Simulation summary

Task: estimate the r2SCAN result for an ordered substitutional alloy with Re occupying 1/16 of the W sites in tungsten (Im-3m, cubic) (neutral W15Re cell of symmetry Pm-3m, in tension along [100], other stresses relaxed).
Answer: distance between the W-W neighbours that the load stretches most (at 12.5% tensile strain) 3.556 Å, distance between the W-W neighbours that the load stretches most (at 13.6% tensile strain) 3.594 Å, distance between the W-W neighbours that the load stretches most (at 15% tensile strain) 3.651 Å and distance between the W-W neighbours that the load stretches most (at 17.5% tensile strain) 3.748 Å